With r2SCAN, we obtain for As substituting for Si at the (114)[1-10] symmetric tilt grain boundary in C11b WSi2 (one solute atom per 0.82 nm²) (remark: not checked against measurements) a segregation energy from a substitutional site in bulk WSi2 (negative if bound) (most stable site) of -0.68 eV.